{"compound": "SiO₂(101) (α-cristobalite, 4.9 single silanols/nm²)", "system": "band of the antisymmetric Mo-Cl stretch of Cl bonded to Mo (one mode per cell) at the reacting site after the step O-MoCl4* + N2H4 → O-MoCl3(NHNH2)* + HCl (earlier: MoCl5 binds at O-H and loses Cl as HCl), 1.6 nm² supercell", "method": "r²SCAN+rVV10", "remark": "such values missed their lab check in r2SCAN+rVV10; the product may have lower forms", "harmonic wavenumber [cm-1]": 421}
{"compound": "N₂H₄* on Ru(101̄5) at an EtCp precoverage of 1.8 nm⁻²", "system": "1.69 nm² surface supercell", "method": "rev-vdW-DF2", "remark": "this method missed its lab check on clean surfaces", "adsorption energy (negative if bound) [eV]": -1.47}
{"compound": "AlAs (F-43m) at 6.25% Sn occupancy of the Al site (1.4×10²¹ Sn atoms per cm³)", "system": "neutral dopants in a periodic supercell, undoped r2SCAN lattice parameters, without SOC", "method": "r2SCAN", "remark": "not checked against measurements", "shift of the valence band edge on doping (aligned at the host's cores) [eV]": -0.059, "spectral weight kept by the valence band edge [%]": 98, "share of the valence band edge on Sn [%]": 2.0, "shift of the conduction band edge on doping (aligned at the host's cores) [eV]": -0.081, "spectral weight kept by the conduction band edge [%]": 98, "share of the conduction band edge on Sn [%]": 8.6}
{"compound": "Te-doped AlAs (F-43m, 3.4×10²⁰ cm⁻³, 1.56% of As sites substituted)", "system": "neutral dopants in a periodic supercell, undoped r2SCAN lattice parameters, without SOC", "method": "LAK on r²SCAN geometries", "remark": "the same calculation in HSE06 missed its lab check", "computed change in the band gap (undoped host with as many electrons in jellium) [eV]": 0.000, "optical effective mass (undoped host with as many electrons in jellium) [m_e]": 0.404, "unscreened plasma energy (undoped host with as many electrons in jellium) [eV]": 1.08}